Computed values

[r2SCAN+rVV10] α-In2Se3 bilayer whose upper layer (4-fold side up) shifts laterally from BaCcB to CbAaC over an AbBcA lower layer (4-fold side down), 0.5 GPa pressure applied perpendicular to the layers, first letter is the lowest site, anion sites in capitals (remark: not checked against measurements; a layer's own planes slip at some shifts, so it may keep its form only by symmetry; a change to the β form may be easier than sliding): E_barrier for interlayer sliding = 27.97 meV per unit cell, barrier height per unit area along the sliding path = 1.991 meV/Å^2